DFT results

Task: estimate the RPBE result for Ir(111) with adsorbed N2 and no other surface species or termination layer (intact molecule, surface coverage 0.98 nm^-2).
Answer: shortest N-Ir bond length between adsorbate and surface 1.94 angstrom